Zr₃CoRu₂ (space group P4/mmm) by DFT (r2SCAN) => magnetic moment 0.20 μB/atom
ZrNiPt₂ (space group I4/mmm) by DFT (r2SCAN) => avg. Bader vol. (Zr) 11.7 Å³, avg. Bader vol. (Ni) 12.2 Å³, avg. Bader vol. (Pt) 18.7 Å³